Computed values

formula & space group & functional & rigidity modulus [GPa] & Young modulus [GPa] \\
\hline
Al3Ga2Sb3Te3 & P1, no. 1 & r2SCAN+rVV10 & 26 & 64 \\